Calculated properties

HSE06 on r2SCAN geometries run on amorphous In-Ga mixed oxide with a molar In-to-Ga ratio of 1:5, O atom (bonded to 3 Ga at 1.83 to 2.02 Å), defect-free, melt-quenched sample 8 (remark: such values missed their lab check; a learned potential made the glass) finished: quadrupole coupling C_Q of ¹⁷O = 5.52 MHz